Calculated properties

compound & system & functional & P–S distance (center to ligand) [Å] & S-P-S bond angle [deg] \\
\hline
gaseous P(SH)2 & name: bis(sulfanyl)phosphorus & ωB97X-D3(BJ) & 2.091 & 94 \\
gaseous P(SH)2⁻ & singlet, anion of: bis(sulfanyl)phosphorus & ωB97X-D3(BJ) & 2.137 & 103 \\